Calculated properties

Q: What does RPBE on r²SCAN geometries give for tin diffusion by exchange with a vacancy in VN (vanadium nitride) in P-6m2 (occupying the N lattice site, associated with a missing N atom) (remark: not checked against measurements; a structure wasn't relaxed in its final electronic state; an upper bound; activation energies built on it missed their lab check)?
A: The migration barrier within the (001) plane is 3.50 eV, the Em (3D), upper bound is 3.73 eV and the E_saddle,max (solute hops) − E_min (solute–vacancy pair) is 2.32 eV.

Q: What does PBEsol give for Hf migration by the interstitial mechanism in BN in F-43m (path: the lowest for long-range travel, charge +4) (remark: not checked against measurements)?
A: The migration energy ΔEm is 3.99 eV, the activation volume for migration (positive when the barrier increases with pressure) is 3.2 Å^3, the lowest slope of migration energy vs. tensile biaxial strain in the (001) plane among hop orientations is -225 meV/%, the strain derivative of the migration barrier for biaxial strain in the (001) plane (tensile positive), maximum over orientations is -49 meV/%, the lower limit over orientations of the slope of hopping barrier versus tensile strain, uniaxial loading along [110] is -275 meV/% and the highest change in migration barrier per unit tensile strain over all orientations, uniaxial stress along [110] is 92 meV/%.

Q: What does RPBE give for Σ3 (112)[1-10] symmetric tilt grain-boundary diffusion of the substitutional Ti–vacancy pair, vacancy on Al sites, in CsCl-type RhAl (remark: not checked against measurements)?
A: The activation energy for migration along [1-10] is 2.01 eV, the activation energy for migration along [11-1] is 2.56 eV, the lowest-direction migration energy relative to bulk is -0.61 eV and the migration barrier in the easiest direction minus the bulk's, plus the segregation energy is -0.60 eV.

Task: estimate the r²SCAN result for Mo migration by the vacancy mechanism in ScAl in Pm-3m (on Al's site, paired with a vacancy of Al) (remark: not checked against measurements; the whole cell distorts, so it may depend on the cell's size; an upper bound; activation energies built on it missed their lab check).
Answer: activation energy for migration in three dimensions 2.91 eV and E_saddle,max (solute hops) − E_min (solute–vacancy pair) 2.81 eV

Task: estimate the RPBE result for diffusion of the pair of substitutional B and a vacancy on Si sites along the (211) twin boundary in C11b WSi2 (remark: not checked against measurements).
Answer: activation energy for migration along [1-20] 1.66 eV, activation energy for migration along [21-5] 1.66 eV and lowest-direction migration energy relative to bulk 1.02 eV

Task: estimate the PBEsol on r²SCAN geometries result for lanthanum diffusion by exchange with a vacancy in ZrB2 (zirconium diboride) in P6/mmm (occupying the Zr lattice site, associated with a missing Zr atom) (remark: not checked against measurements; activation energies built on it missed their lab check).
Answer: migration barrier within the (001) plane 5.96 eV, Em (3D), upper bound 9.12 eV and E_saddle,max (solute hops) − E_min (solute–vacancy pair) 3.24 eV

Task: estimate the RPBE on r²SCAN geometries result for Os migration by the vacancy mechanism in NiAl in Pm-3m (on Ni's site, paired with a vacancy of Ni) (remark: not checked against measurements; activation energies built on it missed their lab check).
Answer: activation energy for migration in three dimensions 3.52 eV and E_saddle,max (solute hops) − E_min (solute–vacancy pair) 3.52 eV

Q: What does RPBE on r²SCAN geometries give for osmium interstitial migration in Nb2N (diniobium nitride) in P-31m (remark: not checked against measurements)?
A: The migration barrier within the (001) plane is 2.11 eV, the activation energy for migration in three dimensions is 2.78 eV and the highest saddle-point energy along the Os diffusion path relative to bulk Os is 7.21 eV.

Q: What does optB86b-vdW on r²SCAN geometries give for calcium diffusion by exchange with a vacancy in V2N (divanadium nitride) in P-31m (occupying the V lattice site, associated with a missing V atom) (remark: not checked against measurements; activation energies built on it missed their lab check)?
A: The activation energy for migration in three dimensions is 3.45 eV and the E_saddle,max (solute hops) − E_min (solute–vacancy pair) is 3.32 eV.

Task: estimate the r²SCAN result for diffusion of the interstitial O along the Σ3 (111)[1-10] symmetric tilt grain boundary in fluorite NiSi2 (remark: not checked against measurements).
Answer: activation energy for migration along [1-10] 1.80 eV, activation energy for migration along [11-2] 1.80 eV, lowest-direction migration energy relative to bulk 0.84 eV and migration barrier in the easiest direction minus the bulk's, plus the segregation energy -0.87 eV

Task: estimate the r²SCAN result for Re migration by the vacancy mechanism in Ni2Al3 in P-3m1 (on Al's site, paired with a vacancy of Al) (remark: not checked against measurements; activation energies built on it missed their lab check).
Answer: migration barrier within the (001) plane 1.47 eV, Em (3D), upper bound 1.75 eV and E_saddle,max (solute hops) − E_min (solute–vacancy pair) 1.47 eV

Task: estimate the r²SCAN result for rhenium diffusion by exchange with a vacancy in Pd2Si (palladium silicide) in P-62m (occupying the Pd lattice site, associated with a missing Pd atom) (remark: not checked against measurements; activation energies built on it missed their lab check).
Answer: Em along [001] 1.41 eV, Em (3D), upper bound 1.67 eV and E_saddle,max (solute hops) − E_min (solute–vacancy pair) 1.41 eV

Q: What does RPBE on r²SCAN geometries give for manganese diffusion by exchange with a vacancy in ZrC (zirconium carbide) in Fm-3m (occupying the Zr lattice site, associated with a missing Zr atom) (remark: not checked against measurements; a lower path may be missing; activation energies built on it missed their lab check)?
A: The activation energy for migration in three dimensions is 4.55 eV and the E_saddle,max (solute hops) − E_min (solute–vacancy pair) is 4.34 eV.

Q: What does r²SCAN give for Hf migration by the vacancy mechanism in RuTi in Pm-3m (starting from Hf on Ru's site and a vacancy of Ru, whose lowest pair has Hf moved to Ti's site) (remark: not checked against measurements; a structure wasn't relaxed in its final electronic state; an upper bound; activation energies built on it missed their lab check)?
A: The activation energy for migration in three dimensions is 4.59 eV and the E_saddle,max (solute hops) − E_min (solute–vacancy pair) is 1.84 eV.

Q: What does r²SCAN give for diffusion of the Zr_Ta-V_Ta complex in WC-type tantalum nitride (path: the lowest for long-range travel) (remark: not checked against measurements)?
A: The migration energy ΔEm is 4.12 eV.

Task: estimate the RPBE on r²SCAN geometries result for gallium diffusion by exchange with a vacancy in HfC (hafnium carbide) in Fm-3m (occupying the C lattice site, associated with a missing C atom) (remark: not checked against measurements; activation energies built on it missed their lab check).
Answer: activation energy for migration in three dimensions 3.03 eV and E_saddle,max (solute hops) − E_min (solute–vacancy pair) 2.14 eV